Simulation summary

1. BaZnAsI (R-3m): PBEsol+D3(BJ) hole mass (harmonic mean over directions) 0.295 m_e